DFT results

With rev-vdW-DF2//r2SCAN+rVV10, we obtain for the reaction O-[C4H12NSi]* + Ru(acac)3 → O-Ru(acac)2* + [C4H12NSi]acac (Ru(acac)3 = tris(acetylacetonato)ruthenium) at a full inhibitor layer of bis(dimethylamino)dimethylsilane (bound by SiMe2(NMe2)2 + H* → SiC4H12N* + C2H7N; 2.1 per nm²) on amorphous SiO2 surface bearing 4.1 OH groups per nm² (surface cell area 1.45 nm²) (remark: not checked against measurements; one patch of a glass that a learned potential made; the slab has a lower form) an adsorbed-product state energy with respect to the isolated reactants of 2.37 eV and a ΔE_rxn (separated reactants → separated products) of 2.27 eV. Calculations on loss of a C atom from CCCC* to the Si-terminated NbSi2(10-12) surface, leaving CCC* + C* with optB88-vdW//rev-vdW-DF2 (remark: the same calculation in rev-vdW-DF2 missed its lab check; the surface itself rearranges) yield an ETS − EIS, with the adsorbed reactant as initial state of 1.47 eV. Calculations on a silicon-for-nitrogen substitution in w-AlN (net magnetization 0 μB (q = +5), 1 μB (q = +4), metastable geometry for q = +4) with HSE06 (remark: the same atoms are lower as another defect; it has rearranged away from the named sites; one charge is never the lowest (negative U); an unsure charge correction; the carrier changes its orbital on the way; one vibration describes it poorly; such barriers missed their lab check, and real ones can be far lower) yield an Eb,p (classical, CC diagram, q = +4 before capture) of 0.01 eV and an activation barrier for capture of a hole at charge +4, Marcus model of 0.01 eV. Calculations on the reaction Rh(acac)(cod)* → Rh(cyclo[CH2CH2CHCHCH2CHCHCH])(acac)* + H* on Rh(111) precovered with 5.7 NH per nm² (1.57 nm² cell, acac: acetylacetonate, cod: 1,5-cyclooctadiene) with harmonic transition-state theory on optB88-vdW//rev-vdW-DF2 (remark: the same calculation in rev-vdW-DF2 missed its lab check on clean surfaces' barriers; may be too fast, as any rise to the separated fragments isn't counted) yield a lg(k_fwd/s⁻¹) at 200 °C of -7.4, a lg(k_fwd/s⁻¹) at 300 °C of -4.2, a lg(k_fwd/s⁻¹) at 400 °C of -2.0 and a decadic logarithm of the reactive sticking coefficient at 300 °C in the absence of blocking by the layer of -9.3. Calculations on F⁺ elimination from GeH2F⁺ in vacuum to yield GeH2 with ωB97M-V//ωB97X-D3(BJ) (remark: not checked against measurements) yield a dissociation energy at 0 K of 13.36 eV. Calculations on the reaction LaCl3* → La vacancy + LaCl3(g) at a top La atom (originally bonded to 9 F) on (0001)-oriented LaF3 surface (1.33 nm² supercell) with r2SCAN+rVV10 (remark: not checked against measurements) yield a desorption energy of the volatile etch product of 6.86 eV. With r²SCAN, we obtain for a Zn atom (bonded to 5 O at 1.90 to 2.48 Å) in amorphous indium gallium zinc oxide with an atomic ratio of In:Ga:Zn = 1:3:6 (non-defective cell, melt-quench realization 1) (remark: such values missed their lab check; a learned potential made the glass; the sign means little, as η is near 1) a zinc-67 quadrupolar coupling C_Q of -14.0 MHz and an asymmetry ηQ of the quadrupole coupling tensor of 1. Calculations on F⁻-induced Si–O bond scission in the SiO2 model cluster Si(OSiH3)(OH)2-OH in water (1 M etchant, 3 more waters treated explicitly, associative channel) with ωB97M-V/C-PCM//B3LYP-D4 (remark: this method missed its lab check; the change with temperature is unreliable) yield a decadic logarithm of the Eyring–Polanyi rate per bond in s⁻¹ at 80 °C with etchant at 1 mol dm⁻³ of 1.1. With ωB97M-V//ωB97X-D3(BJ), we obtain for the gas-phase dissociation SiF2(NiPr2)⁺ → SiF(NiPr2) + F⁺ (remark: not checked against measurements) a dissociation energy at 0 K of 15.19 eV. Calculations on a C atom (bonded to 3 H and Si; one of 3 alike) of intact adsorbed SiMe3(OEt) on hydroxylated monoclinic HfO2(-111), with 2.3 terminal OH and 2.3 bridging OH per nm² (coverage 0.76 per nm²) with PBEsol ΔSCF on r2SCAN+rVV10 geometries (remark: not checked against measurements) yield a core-level C 1s binding-energy shift (relative to C bonded to 3 H and Si in gaseous SiMe3(OEt)) of -0.60 eV. Calculations on the gas-phase dissociation WO(NH2) → W(NH2) + O with ωB97M-V//ωB97X-D3(BJ) (remark: not checked against measurements; a ground state's spin is unsure) yield a bond dissociation energy (BDE) at 0 K of 7.19 eV. Calculations on an In atom (bonded to 5 O; to 4 O without the defect; 2.75 Å from the defect) at interstitial H (charge -1; as a hydroxyl; nearest metals Zn at 2.7 Å, In at 2.8 Å, Ga at 2.8 Å, In at 3.0 Å and Zn at 3.1 Å) in low-density a-InGaZnO4 (ρ = 5.24 g/cm³) with LAK on r2SCAN geometries (remark: such values missed their lab check, which had only other elements; a learned potential made the glass; metals trap two of the electrons, and in HSE06 such forms are almost never as stable as charge +1; includes a lasting rearrangement of the glass) yield a ¹¹⁵In quadrupole coupling C_Q (eQV_zz/h) of -137 MHz. With RPBE ΔSCF on r2SCAN+rVV10 geometries, we obtain for a Cr atom (in C5CrO5; bonded to 5 C and O, and to 2 Al of the surface) of reacted Cr(CO)6 (split into C5CrO5 (on Al and Ru) and CO (on Al and Ru)) on bare (110) face of RuAl (θ = 1.00 nm⁻²) (remark: its lab check passed, but had no case like this; its calibration, in a metal, may not carry over; other products may be lower; less sure for a transition metal in a compound) a Cr 2p3/2 BE (vs. EF, one-point calibration to experiment) of 573.90 eV. Calculations on the aqueous equilibrium [Au(SO3)(H2O)]⁻ + SO3²⁻ ⇌ [Au(SO3)2]³⁻ + H2O (ligand, in any protonation state: sulfite) with ωB97M-V/SMD//B3LYP-D4 with 12 explicit outer waters (remark: this method missed its lab check; the method's mean absolute error on like measurements is 1.8 log units) yield a log10 of the stability constant at 25 °C of 7.3 and a standard Gibbs free energy change for the reaction at 25 °C of -41.8 kJ/mol. Calculations on imidazole adsorbed on 4H-SiC(0001), with one OH on each top Si atom (molecular adsorption, coverage 1.02 nm⁻²) with r2SCAN+rVV10 (remark: an idealized termination) yield a shortest hydrogen bond donated by surface O-H groups, H···N distance of 1.77 angstrom. Calculations on Pca2₁ HfO2 with 3.12% Mg on cation sites, compensated by vacancies on 1.56% of O sites (biaxially strained (-3%) (001) film, single Hf31MgO63 SQS, coherent polarization reversal, O-crossing path through Pbcm (cation planes traversed)) with r2SCAN+rVV10 (remark: this method missed its lab check; real films switch at far lower fields) yield a homogeneous-switching coercive field from the path's steepest slope, forward of 20.4 MV/cm and an ideal coercive field from the steepest point of the switching energy profile, backward of 19.5 MV/cm. Calculations on the gas-phase atomization of CuBr to Cu + Br with r2SCAN-D4//ωB97X-D3(BJ) (remark: not checked against measurements; includes a large, rough spin-orbit shift) yield a bond dissociation energy (BDE) at 0 K of 3.33 eV. With HSE06, we obtain for Ti on In's site in bixbyite In2O3 in Ia-3 (in its lowest form at each charge) (remark: not checked against measurements) a relaxation volume in charge state +1 with the Fermi level at the valence band maximum of -7.8 Å3, an Ω_rel for q = +1 with EF at the conduction-band minimum of -1.8 Å3, a lowest (most negative or least positive) strain derivative of the formation energy among defect orientations, (001) biaxial tension, charge state +1, Fermi level at the valence band maximum of 78 meV/%, a largest (most positive) strain derivative of the formation energy among defect orientations, (001) biaxial tension, charge state +1, Fermi level at the valence band maximum of 89 meV/%, a rate of change of the formation energy with uniaxial-stress tensile strain along [110], q = +1, Fermi energy at the valence band edge, lowest value over orientations of 24 meV/% and a formation energy change per unit tensile strain under [110] uniaxial stress, highest value over orientations, q = +1, EF at the valence band maximum of 30 meV/%. Calculations on fcc Cu(110) with 7.4 N atoms per nm², deposited at random and annealed (mean of 2 samples, 108 Å² surface cell) with r²SCAN (remark: not checked against measurements) yield a k∥-conserving fraction of electron reflection of 0.23 and a fraction of electrons reflected into a different band of 0.00. With scalar-relativistic Hartree-Fock, we obtain for a pair of neutral Kr and Rb atoms in vacuum (lowest-lying state found, unrestricted orbitals) (remark: unlike r2SCAN's) a 2M_S at R = 0.35 Å of 3 and a 2M_S at R = 0.9 Å of 3. Calculations on the deprotonation of aqueous [Ga(H2O)6]³⁺ to give [Ga(OH)(H2O)5]²⁺ and H⁺ with PBE0-D3(BJ)/SMD//B3LYP-D4 with 12 explicit outer waters (remark: the same calculation in ωB97M-V/SMD missed its lab check; the method's mean absolute error on like measurements is 2.2 log units; a structure keeps a stray imaginary mode) yield a pKa (25 °C) of 0.6. Calculations on the dissociation of gaseous GaH2(NH3) into GaH2 and NH3 with ωB97M-V//ωB97X-D3(BJ) (remark: not checked against measurements) yield a bond dissociation energy (BDE) at 0 K of 0.66 eV. With rev-vdW-DF2, we obtain for HfCl3 in P6_3/mcm, no. 193 (remark: has imaginary modes; open d shells are described poorly without a U) a volume of 26.0 Å³/atom. Calculations on wurtzite AlN with Ca on 16.7% of the cation sites and Ti on 16.7% of the cation sites ((0001) film at +3% biaxial strain, one quasi-random Al32Ca8Ti8N48 cell) with LDA (remark: the same calculation in HSE06 missed its lab check) yield a calculated E_gap (counting any defect levels) of 1.31 eV. With HSE06-D3(BJ)//r2SCAN+rVV10, we obtain for the etch step F2(g) → F (on a further Si and a further Si) + F (on a further Si), with the surface's Si-Si parted (the first reaction of F2 near the Si-Si back bond of (*Si)SiF3; once the site has reacted with 2 F2; Ge in place of one of the site's Si neighbours) on Si(100)-(2×1), with one F on each dimer atom (1.18 nm² cell) (remark: not checked against measurements; a ligand bridges two atoms, which the equation doesn't show) a reaction energy relative to the separated reactants of -5.51 eV. Calculations on antipolar orthorhombic (Pbca) Hf0.5Zr0.5O2 with Ti on 6.25% of the cation sites (stress-free, one quasi-random Hf15Zr15Ti2O64 cell) with PBEsol (remark: not checked against measurements) yield an E − E_Pca2_1 of -11.5 meV per formula unit. Calculations on the reaction Ti(Cp)* → Ti(cyclo[CCHCHCHCH])* + H* on Al-terminated Al3Ti(110) with harmonic transition-state theory on r2SCAN+rVV10//rev-vdW-DF2 (remark: the same calculation in rev-vdW-DF2 missed its lab check on barriers) yield a lg(k_fwd/s⁻¹) at 200 °C of -6.8, a lg(k_fwd/s⁻¹) at 300 °C of -3.5, a lg(k_fwd/s⁻¹) at 400 °C of -1.1 and a log10 of the backward rate constant in site⁻¹ s⁻¹ at 300 °C and unit coverages of 2.7. Calculations on the surface reaction SiH2CH2CHCH2_ads → SiHCH2CHCH2_ads + H_ads on CoSi2(110), Co/Si termination with r2SCAN+rVV10//rev-vdW-DF2 (remark: not checked against measurements; the surface itself rearranges) yield a reaction energy at infinite separation of the adsorbed species of -0.01 eV. Calculations on the reaction Si-C + HCl → Si-Cl + H-C of one molecule with one Si-C bond in amorphous organosilicate dielectric (SiCOH) with a CH2 bridge fraction of 0.25 (model composition Si32C16O48H32) (at a typical Si–C linkage of 1.84 Å, target Si bonded to 3 O and 1 C, leaving C to 2 H and 2 Si, with Si–C–X angles of 105°, 106° and 132°) with PBE0-D3(BJ) on r2SCAN+rVV10 geometries (remark: the glass is a bond-switching model) yield a calculated zone-center band gap of the bare supercell before adding the molecule of 7.17 eV, a calculated zone-centre energy gap of the cell before the neighbouring molecule reacts of 7.19 eV, a calculated zone-center band gap of the transition-state supercell of 6.15 eV and a calculated band gap Eg of the simulation cell (Γ point, product) of 7.03 eV. With r2SCAN with HSE06 band edges, we obtain for an iridium-for-germanium substitution in GeSi3 in P-4m2, no. 115 (ordered alloy) (remark: a charge may not be stable; this method missed its lab check) a lower end of the stable charge-state range of -1 e. Calculations on the gas-phase dissociation AlMe3(OH2) → AlMe3 + H2O with CCSD(T)//ωB97X-D3(BJ) (remark: not checked against measurements) yield a bond dissociation energy (BDE) at 0 K of 0.66 eV. Calculations on diffusion of H toward the bulk at the Al/Ni-terminated NiAl(110) surface (from the most stable adsorbed state of H to its most stable absorbed state at depth ≤ 2.15 Å, at 1.4 atoms/nm²) with rev-vdW-DF2 (remark: not checked against measurements) yield an overall activation barrier Ea (not ZPE-corrected) of 1.24 eV, a ZPE correction to Ea of 0 eV and a preexponential factor A at 300 °C of 7.4e+12 s⁻¹.